First-principles data

## the reaction cyclo[C(CHC)CHCHCHCH]* → CHCHCHCHCCHC* on Ru(10-11)
RPBE//rev-vdW-DF2 results
intrinsic activation energy of the surface step, from the adsorbed reactant: 0.91 eV

## breakdown of CCCHCO already adsorbed on molybdenum (110) into CHCO* and C2*
rev-vdW-DF2 results
remark: this method missed its lab check
intrinsic activation energy of the surface step, from the adsorbed reactant: 0.77 eV

## HF(a) → F(a) + H(a) dissociation step on the Rh(211) facet
r²SCAN+rVV10//rev-vdW-DF2 results
remark: the same calculation in rev-vdW-DF2 missed its lab check; the slab's lower magnetic state isn't used
intrinsic activation energy of the surface step, from the adsorbed reactant: 0.34 eV
transition-state energy referenced to the vapor-phase reactant: -0.11 eV